Computed values

Ir3Co3Ti2 [No. 166], (1,1) superlattice; DFT-PBEsol; mean atomic volume 13 Å³ per atom
AlRbAs [No. 12]; PET-OMat-S+D3(BJ) (machine-learned potential); bulk modulus B 31 GPa
Ni4PdCoFe2 [No. 123], (1,1) superlattice; DFT-r2SCAN; density of states within about 0.4 eV of the Fermi energy 0.550 states/eV per atom; DOS spin polarization near E_F -51.82 %; maximum local spin moment 3.174 Bohr magnetons
SrCaGe2O6 [P4/mmm], 1 + 1 superlattice; DFT-PBEsol; mean atomic volume 11 Å³ per atom
HfScN2 [No. 123]; DFT-r2SCAN; heat of formation -2.2 eV per atom
Cu2CdGeSe2S2 [Fmm2], 1 + 1 superlattice; PBEsol+U; computed bandgap 0.5 eV
InSc2S [No. 194]; DFT-PBEsol; density of states within about 0.4 eV of the Fermi energy 0.529 states/eV per atom
HgCd2Se2Te [No. 44]; TPSSh; computed bandgap 0.6 eV
TaSeS [R3m], 2 + 2 superlattice; r2SCAN+D3(BJ); mean atomic volume 21 Å³ per atom
Pb2Ca2AsP [No. 99]; DFT-HSE06; heat of formation -0.7 eV per atom
Fe2Mn2Sc4Si3Ge [No. 6], (4,4) superlattice; DFT-r2SCAN; density of states within about 0.4 eV of the Fermi energy 0.671 states/eV per atom; DOS spin polarization near E_F -20.49 %; maximum local spin moment 3.636 Bohr magnetons
B82-AlZr2 [No. 194]; DFT (LDA); heat of formation -0.4 eV per atom
Ga3Al3Cu4Sc2 [No. 191], (1,1) superlattice; PET-OMAD-S (machine-learned potential); heat of formation -0.3 eV per atom
PtPdV [No. 47], (1,1) superlattice; DFT-HSE06; density of states within about 0.4 eV of the Fermi energy 0.550 states/eV per atom; G_H 98.37 GPa; E_Hill 260.7 GPa; Hill-averaged Poisson ratio 0.325; polycrystalline longitudinal elastic wave velocity v_l 5.234 km/s; transverse wave speed c_T in a polycrystalline solid 2.665 km/s
SrAsH [R3m]; PBEsol+D3(BJ); electron band mass 0.32 m_0
PbAt2, isolated sheet, double layer, interlayer rotation 180°, At at the Pb top site; rev-vdW-DF2; computed bandgap 1.9 eV
Ru2SiGe [No. 166], (2,2) superlattice; rSCAN; density of states within about 0.4 eV of the Fermi energy 0.179 states/eV per atom
CaMgNbN3 [C2]; DFT-HSE06; average bond length from Nb to its 5 closest atoms 2.048 Å
CoIrW2 [No. 123]; DFT (LDA) (remark: doubtful: it includes the strain energy of another functional's geometry); heat of formation -0.1 eV per atom
Ti2AlO [P63/mmc]; DFT (LDA) (remark: doubtful: it includes the strain energy of another functional's geometry); heat of formation -1.7 eV per atom
BiIn2NiPd [No. 156]; DFT-HSE06; computed bandgap 0.0 eV
InAlCu2V2 [No. 99], (1,1) superlattice; DFT-r2SCAN; mean atomic volume 14 Å³ per atom
Mn2Ga2Se5, sheet; PBEsol+SOC (remark: not the ground state); work function φ 4.1 eV
Pt4WMo [No. 59], (2,2) superlattice; EAM (force field); mean atomic volume 16 Å³ per atom
CaNaCl3 [No. 161]; DFT-PBEsol; hole effective mass (harmonic mean over directions) 1.276 m_0
In2Au4BiSb [Amm2], 2 + 2 superlattice; DFT (LDA); computed bandgap 0.0 eV
Ga2Pt4VZr [No. 187], (1,1) superlattice; HSE03; density of states within about 0.4 eV of the Fermi energy 0.338 states/eV per atom
InAu [No. 194]; DFT-PBEsol; heat of formation -0.2 eV per atom; vs observed: InAu (phase not stated): formation enthalpy = -10.8 kcal/mol (298.15 K)
Pd6NbTa [No. 11], (2,2) superlattice; DFT-r2SCAN; D_calc 12.37 g/cm^3; nearest-neighbor distance averaged over all atoms 2.748 Å; lattice parameter along the a axis 4.867 Å; unit-cell parameter b 4.571 Å; unit-cell parameter c 11.01 Å; lattice parameter β (conventional cell) 90.00 deg
CaAsH [No. 160]; DFT-PBEsol; G_H 25.21 GPa; E_Hill 63.19 GPa; elastic stiffness c11 75.52 GPa; elastic stiffness c12 30.00 GPa; elastic stiffness c13 25.03 GPa; elastic stiffness c33 73.47 GPa
AlOs4 [No. 87]; DFT (LDA) (remark: doubtful: it includes the strain energy of another functional's geometry); heat of formation 0.1 eV per atom
NiPdAl [P4/mbm], 1 + 1 superlattice; MACE-MPA-0 (machine-learned potential); mean atomic volume 14 Å³ per atom